We ran HSE06+D3 on Mo2SeS3 (P3m1) and found that its E_f is -0.9 eV per atom.
We ran r2SCAN on hexagonal HfNi6Si4 (P-6m2) and found that its E_f is -0.6 eV per atom.
We ran r2SCAN on tetragonal PaV44 (I4/mmm) and found that its E_f is 0.0 eV per atom.
We ran r2SCAN on rhombohedral Mn9Al (R-3m) and found that its E_f is -0.1 eV per atom.
When rhombohedral Ba2PbHfO6 (R-3) is calculated with r2SCAN, the E_f is -2.8 eV per atom.
We ran r2SCAN on orthorhombic Gd3HfO5N (Cmc2_1) and found that its E_f is -3.3 eV per atom.
When orthorhombic WNiPt (Pnma) is calculated with r2SCAN, the E_f is -0.2 eV per atom.
When orthorhombic Mn3FeNiBi2 (Ima2) is calculated with r2SCAN, the E_f is 0.0 eV per atom.
When Ni2RuWRe2O11F (P-1) is calculated with r2SCAN, the E_f is -1.7 eV per atom.
When triclinic Sr24UW7N32 (P1) (nonmagnetic calculation) is calculated with r2SCANh, the E_f is -1.1 eV per atom.
We ran r2SCAN on hexagonal Zr7PtB8N2 (P-6m2) and found that its E_f is -1.2 eV per atom.
We ran r2SCAN on triclinic Sn4V16O47Se (P1) and found that its E_f is -2.3 eV per atom.
When cubic Cs2InCrF6 (Fm-3m) is calculated with r2SCAN, the E_f is -2.9 eV per atom.
We ran r2SCAN+rVV10 on orthorhombic YScGe2 (Amm2) and found that its E_f is -0.9 eV per atom.
We ran r2SCAN on tetragonal Li7Ag32AuF40 (P4) and found that its E_f is -1.5 eV per atom.
When Gd3Al5O12 (Ia-3d) is calculated with r2SCAN+rVV10, the E_f is -3.6 eV per atom.